DFT results

(10-14) KGdS₂ surface (space group #166), S termination above KGd by r2SCAN+rVV10 => filled surface states above valence top 0.16 eV, tensile surface stress averaged over directions 0.5 N/m
Rb2WS4 (space group Pnma), (100) surface, ending in RbS2 over S, half a plane of W and Rb by r2SCAN+rVV10 => filled surface states above valence top 0.44 eV, tensile surface stress averaged over directions 0.1 N/m
(101) Ba₂CoO₄ surface (space group #62), 2 O termination above Ba by r2SCAN+U => filled surface states above valence top 0.70 eV, empty surface states below conduction bottom 0.37 eV, tensile surface stress averaged over directions 0.2 N/m
spinel MgIn2O4 (space group Fd-3m), (100) surface, ending in half a plane of Mg over In2O4 by r²SCAN => filled surface states above valence top 0.45 eV, tensile surface stress averaged over directions 0.7 N/m
(100) Sm₂SCl₄ surface (space group #15), Cl termination above Sm by r²SCAN (remark: 4f levels left out) => filled surface states above valence top 0.13 eV, tensile surface stress averaged over directions 0.9 N/m
(01-12) SrB₂S₄ surface (space group #148), S termination above SrB by r²SCAN => filled surface states above valence top 0.65 eV, tensile surface stress averaged over directions 0.3 N/m
(010) LiGe₂N₃ surface (space group #36), LiGe₂N₂ termination above N by r²SCAN => filled surface states above valence top 0.16 eV, empty surface states below conduction bottom 0.55 eV, tensile surface stress averaged over directions -0.7 N/m
(101) Na₂Cr₂O₇ surface (space group #2), O termination above NaO₂ by r²SCAN => filled surface states above valence top 0.11 eV, tensile surface stress averaged over directions 0.2 N/m